Simulation summary

When monoclinic Al2PdPt8 (space group C2/m, No. 12) is calculated with HISS, the density of states within about 0.4 eV of the Fermi level is 0.467 states/eV per atom. When the V_{S}^{0} defect (site 1 of 3) in a sheet of Hf2S3Te (calculated in a cell of 36 atoms) is calculated with HSE (remark: doubtful), the work function is 4.5 eV.